B3LYP-D4/C-PCM predicts that the intermediate in the aqueous cleavage of the Al-Sb bond of AlCl2(H2O)-SbH2 (a cluster model of AlSb) by HCl (3 further explicit waters, etchant at 1 mol/L, its parts already together, direct path with no adduct; at this point: with the bond whole and no new group other than water on the metal) has a d(Al–Sb) for the bond to the leaving group of 3.146 Å.